According to r2SCAN+U, monoclinic GaFeLa2O6 [P21/c, monoclinic] (at 300 K) has a frequency ω at which the normalized cumulative κL of 100 nm grains reaches 50% of 68 cm⁻¹ and a frequency ω at which the normalized cumulative κL of 100 nm grains reaches 90% of 311 cm⁻¹. According to DFT-PBEsol, AlB2-type manganese diboride has a ħω_p for each spin channel of 2.2 eV, a single-spin density of states at the Fermi energy of 0.071 per eV per atom, a spin-resolved e–ph coupling parameter, either spin of 0.23 and a transport EPC parameter in each spin channel of 0.27. According to r2SCAN+SOC, free holes in hexagonal GaCa3N3 [P63/m, hexagonal] (remark: The undoped crystal's own electrons and holes change the coefficient by 10 μV/K or more up to 10¹⁸ per cm³ at 900 K, and the second set's often at heavier doping and lower temperature too. Those values hang on the gap, and on giving electrons and holes the same relaxation time. r2SCAN usually makes a gap too narrow. HSE06 gives these bands a gap of 1.86 eV) has a Seebeck coefficient S at T = 900 K and doping concentration 1e+18 cm⁻³ of 763 uV/K, a Seebeck coefficient S at T = 900 K and doping concentration 1e+19 cm⁻³ of 589 uV/K, a Seebeck coefficient S at T = 900 K and doping concentration 1e+20 cm⁻³ of 391 uV/K and a Seebeck coefficient S at T = 900 K and doping concentration 1e+21 cm⁻³ of 198 uV/K. At the r2SCAN+U and HSE06 level, CuNi2AsO6 [R3] shows a largest ωLO among the polar modes of 699 cm⁻¹. At the DFT-r2SCAN level, η-carbide Cr3Nb3C shows an rms vibrational amplitude of niobium along a single axis at T = 298 K of 0.056 Å, an rms vibrational amplitude of chromium along a single axis at T = 298 K of 0.060 Å and an rms vibrational amplitude of carbon along a single axis at T = 298 K of 0.060 Å. According to r2SCAN+SOC, orthorhombic InCa3P3 [Pnma, orthorhombic] has an intrinsic carrier concentration at 600 K of 1.4e+14 cm⁻³ and an intrinsic carrier concentration at 900 K of 2.1e+16 cm⁻³. At the DFT-r2SCAN level, the Te 3d core level of monoclinic hafnium tritelluride [P21/m, monoclinic] (reference: NiTe2, in space group 164) shows a binding energy with respect to EF of 572.13 eV, a shift in binding energy of -0.49 eV, an initial-state contribution to the binding energy shift of -0.89 eV and a final-state contribution to the CLS of 0.39 eV. At the DFT-r2SCAN level, orthorhombic Cu2Ba3O5 [Immm, orthorhombic] (at 300 K) shows an a-axis phonon thermal conductivity κph of 4.4 W/(m K), a b-axis lattice thermal conductivity of 5.0 W/(m K) and a c-axis phonon thermal conductivity kph of 4.2 W/(m K).